r2SCAN run on monoclinic PbSi3C6 (Cm, No. 8), at 10 GPa finished: lowest ω_opt(Γ) (< 0 if imaginary) = 108.0 cm⁻¹
r2SCAN run on tetragonal Mg2SnSiAs4 (I-4, No. 82) finished: lowest ω_opt(Γ) (< 0 if imaginary) = 75.73 cm⁻¹, mean high-frequency relative permittivity = 9.232, zero-frequency electronic refractive index (directional average) = 3.038
PBEsol run on γ-Si3N4 (Fd-3m), +1% biaxial strain in the (111) plane finished: lowest ω_opt(Γ) (< 0 if imaginary) = 303.0 cm⁻¹
PET-MAD-S 1.6 (machine-learned potential) run on rhombohedral Cu2Te2Se (R-3m, No. 166) finished: lowest ω_opt(Γ) (< 0 if imaginary) = -71.36 cm⁻¹
HSE06 run on tetragonal copper gallium iodide CuGaI4 (I-4, No. 82), at 1 GPa finished: lowest ω_opt(Γ) (< 0 if imaginary) = 40.64 cm⁻¹
r²SCAN+rVV10 run on trigonal SnAs4Se7 (P-3m1, No. 164), on the lattice of SnSb4Se7 finished: lowest ω_opt(Γ) (< 0 if imaginary) = -109.2 cm⁻¹
r2SCAN run on Ru4NiRh3P4 (P-43m) finished: lowest ω_opt(Γ) (< 0 if imaginary) = 74.71 cm⁻¹
r2SCAN run on Zn6HgSe3Te4 (R3m), on the lattice of Cd6HgSe3Te4 finished: lowest ω_opt(Γ) (< 0 if imaginary) = 18.94 cm⁻¹
r2SCAN run on trigonal Hg2Cd4SeTe5 (P3m1, No. 156) finished: lowest ω_opt(Γ) (< 0 if imaginary) = 15.57 cm⁻¹
WC run on trigonal titanium lead oxide TiPb2O6 (P-31m, No. 162) finished: lowest ω_opt(Γ) (< 0 if imaginary) = -29.36 cm⁻¹
r2SCAN run on orthorhombic W3S8O (Cmmm, No. 65), at 2 GPa finished: lowest ω_opt(Γ) (< 0 if imaginary) = -482.8 cm⁻¹
r²SCAN+rVV10 run on hexagonal SiC (P-6m2, No. 187), +0.5% uniaxial strain along [11-20] finished: lowest ω_opt(Γ) (< 0 if imaginary) = 62.17 cm⁻¹, Tr(κL)/3 at 300 K = 102.2 W/m·K, κ_lat ⊥ c at 300 K = 150.7 W/m·K, κL along the c axis at 300 K = 5.299 W/m·K, isotopically pure lattice thermal conductivity κ_pure at 300 K, averaged over x, y and z = 104.9 W/m·K [experiment: unstrained SiC (4H, P63mc): thermal conductivity 4.9 W/(cm K) (300 K); unstrained SiC (6H, P63mc): thermal conductivity 4.9 W/(cm K) (in the basal plane, 298 K), thermal conductivity 273 W/(m K) (single crystal, along c, 300 K, semi-insulating)]
PET-MAD-S 1.6 (machine-learned potential) run on tetragonal calcium scandium phosphide CaScP (P4/nmm, No. 129) finished: lowest ω_opt(Γ) (< 0 if imaginary) = 156.7 cm⁻¹
PET-OMat-S (machine-learned potential) run on rhombohedral Be2Zn3S2Te3 (R3m, No. 160) finished: lowest ω_opt(Γ) (< 0 if imaginary) = 34.07 cm⁻¹
WC run on cubic intermetallic ScCu4Al (F-43m, No. 216) finished: lowest ω_opt(Γ) (< 0 if imaginary) = 101.3 cm⁻¹
rigid-ion Morse (force field) run on K2NiF4-type Ca2SiO4 (I4/mmm, No. 139), +1.5% shear strain between [001] and [100] finished: lowest ω_opt(Γ) (< 0 if imaginary) = 184.6 cm⁻¹
MACE-MPA-0 (machine-learned potential) run on rhombohedral cesium potassium hydride CsKH2 (R3m, No. 160) finished: lowest ω_opt(Γ) (< 0 if imaginary) = 57.80 cm⁻¹
r2SCAN run on orthorhombic Sn3CSi2 (Imm2, No. 44) finished: lowest ω_opt(Γ) (< 0 if imaginary) = 29.57 cm⁻¹
PET-OMat-S (machine-learned potential) run on SrAg5 (F-43m), at 1.5 GPa finished: lowest ω_opt(Γ) (< 0 if imaginary) = 50.37 cm⁻¹
PBEsol run on Al4SbPBi2 (I-4) finished: lowest ω_opt(Γ) (< 0 if imaginary) = 50.62 cm⁻¹
HSE06 run on tetragonal LaMo2Si2C (P4/mmm, No. 123), +0.8% uniaxial strain along [110] finished: lowest ω_opt(Γ) (< 0 if imaginary) = 126.1 cm⁻¹
PBEsol run on cubic lithium yttrium carbide LiYC (F-43m, No. 216) finished: lowest ω_opt(Γ) (< 0 if imaginary) = 408.8 cm⁻¹, Tr(κL)/3 at 300 K = 39.49 W/m·K, isotopically pure lattice thermal conductivity κ_pure at 300 K, averaged over x, y and z = 40.03 W/m·K, optical birefringence (extraordinary minus ordinary) = 0.000
r2SCAN run on tetragonal zinc thallium tin arsenide ZnTl2SnAs4 (I-42m, No. 121) finished: lowest ω_opt(Γ) (< 0 if imaginary) = 41.06 cm⁻¹
r2SCAN run on GaIn3As4 (P-3m1), +1.5% shear strain between [1-100] and [0001] finished: lowest ω_opt(Γ) (< 0 if imaginary) = 36.64 cm⁻¹